## RhGeTe₄ [C2/m]
r2SCAN+D4 results
elastic shear modulus: 22 GPa
elastic modulus (E): 59 GPa

## chalcopyrite SnCdP₂
r2SCAN+rVV10 results
elastic shear modulus: 31 GPa
elastic modulus (E): 81 GPa

## Mg17CdAl11 [Cm]
r²SCAN results
elastic shear modulus: 27 GPa
elastic modulus (E): 68 GPa

## GaPrBa₂S₅ [Fmmm]
r²SCAN results
elastic shear modulus: 33 GPa
elastic modulus (E): 84 GPa

## InBiS₃ [P2₁/m]
r2SCAN+rVV10 results
elastic shear modulus: 22 GPa
elastic modulus (E): 56 GPa

## In₂MgSe₂S₂ [R3̄m]
r2SCAN+rVV10 results
elastic shear modulus: 17 GPa
elastic modulus (E): 43 GPa

## Mo₂MgO₅ [Cmcm]
r2SCAN+U results
elastic shear modulus: 60 GPa
elastic modulus (E): 160 GPa

## AuNa₃Se₂ [R3̄c]
r2SCAN+rVV10 results
elastic shear modulus: 13 GPa
elastic modulus (E): 34 GPa

## Cu3In2 [P-3m1]
r²SCAN results
elastic shear modulus: 33 GPa
elastic modulus (E): 89 GPa

## BiLa₃Te₂ [Cmmm]
r2SCAN+rVV10 results
elastic shear modulus: 30 GPa
elastic modulus (E): 76 GPa

## ZnGeTeO₆ [P312]
r²SCAN results
elastic shear modulus: 67 GPa
elastic modulus (E): 175 GPa

## AlRh₅Ti₂ [Pbam]
r²SCAN results
elastic shear modulus: 108 GPa
elastic modulus (E): 279 GPa